Simulation summary

The reaction Zr* + 4 F* + 4 Ga(NMe2)3(g) → Zr vacancy + Zr(NMe2)4(g) + 4 GaF(NMe2)2(g) at a top Zr atom (originally bonded to 6 F; already out on the surface, 6.4 Å from its lattice site) on fluorine-terminated m-ZrO2(-111) with a F surface density of 18.0 nm⁻² (on a reconstructed surface, cell area 1.33 nm²) was studied in r2SCAN+rVV10 (remark: this method missed its lab check on which materials etch; the surface has many rebuilt forms, and lower ones may exist; the surface is metastable, as it has a lower form), where its ΔE_overall per atom removed equals 4.50 eV.
Within r²SCAN, vanadium (V, which isn't a vacancy) on Si's site next to interstitial H in 4H-SiC (P63mc) (4H polytype, charge -1, nearly C3v symmetry, local vibrational mode: the 2nd highest of 3) is found to have a harmonic frequency of 1250 1/cm.
Within DD-PBE0 on HSE06 geometries, a complex of nitrogen incorporated on the oxygen sublattice and nitrogen incorporated on the oxygen sublattice in monoclinic zirconium oxide (charge +1, spin 1/2, on the O site with 3 Zr at a mean 2.09 Å and the O site with 3 Zr at a mean 2.09 Å, about C1 symmetry, nucleus: Zr with 5 O at 2.10 to 2.19 Å and 2 N at 2.11 to 2.21 Å, 2.11 Å from the atom with the most spin) (remark: the isotropic part is numerically unsure by about 3 MHz; the isotropic part lacks core polarization) is found to have an isotropic component of the ⁹¹Zr hyperfine tensor of 4.97 MHz.
A complex of gallium incorporated on the aluminum sublattice and hydrogen at an interstitial site in α-aluminium oxide (R-3c) (total magnetization (μB): 1 for q = 0, 0 for q = -1) was studied in DD-r2SCAN + one-dimensional multiphonon theory with HSE06 coupling (remark: one charge is never the lowest (negative U); such values missed their lab check badly, and real capture can be far faster), where its direct multiphonon-emission cross section for conduction-band electron capture at 300 K, q = 0 equals 4.3e-18 cm².
Within LAK on r2SCAN geometries, a Ga atom (bonded to 4 O; 3.82 Å from the defect) at an O vacancy (charge 0; the missing O was bonded to 3 Ga; nearest metals Ga at 1.7 Å, Ga at 1.7 Å, Ga at 2.1 Å, Ga at 3.1 Å and Ga at 3.2 Å) in amorphous Ga2O3 (remark: such values missed their lab check; a learned potential made the glass; the sign means little, as η is near 1) is found to have a ⁷¹Ga quadrupole coupling C_Q (eQV_zz/h) of 22.1 MHz.
Within ωB97M-V with measured sublimation enthalpies and rev-vdW-DF2's formation energy of the solid, the reaction 1/2 [RuF5]2(g) + 7/4 Si2H6(g) → RuSi(s) + 5/2 SiH2F2(g) + 11/4 H2(g) (remark: this method missed its lab check) is found to have a reaction enthalpy at 298 K of -12.89 eV.
Within r2SCAN+rVV10//rev-vdW-DF2, the reaction W((CH3)3CN)2(N(CH3)2)2(g) + 2 (CH3)2NNH2(g) → W(s) + 4 HN(CH3)2(g) + 3 CH3NCH2(g) + CH3CN(g) (remark: this method missed its lab check, putting depositions too far uphill) is found to have an electronic energy of reaction of 3.65 eV, a thermodynamic driving force as ΔG of reaction at 200 °C, each gas at 1 bar of -0.70 eV, a thermodynamic driving force as ΔG of reaction at 300 °C, each gas at 1 bar of -1.53 eV and a thermodynamic driving force as ΔG of reaction at 400 °C, each gas at 1 bar of -2.34 eV.
A C atom (in C7H12NOZr; bonded to H, 2 C and Zr; one of 5 alike) of the adsorbed product of the step O-Zr(C5H5)(NMe2)2* + H2O → O-Zr(C5H5)(NMe2)(OH)* + HNMe2 (earlier: ZrCp(NMe2)3 binds at O-H and loses NMe2 as HNMe2) on OH-terminated m-HfO2(-111) (terminal OH: 2.3 nm⁻², bridging OH: 2.3 nm⁻²) (adsorbed at an areal density of 0.76/nm²) was studied in r2SCAN+rVV10 (remark: the product may have lower forms), where its C–H bond length equals 1.08 Å, its shortest C–C bond length equals 1.41 Å, its largest bonded C–C distance equals 1.42 Å, its C–Zr bond length equals 2.59 Å and its vertical position with respect to the top non-H surface atom prior to adsorption equals 3.4 Å.